1. a-InGaZnO4 (cooling rate 270 K/ps), Ga atom (bonded to 5 O; 3.53 Å from the defect) at interstitial H (charge +1; as a hydroxyl; nearest metals Zn at 2.6 Å, In at 2.6 Å, In at 2.7 Å, Ga at 3.4 Å and Ga at 3.4 Å): LAK on r²SCAN geometries (remark: such values missed their lab check; a learned potential made the glass) ⁷¹Ga C_Q -12.6 MHz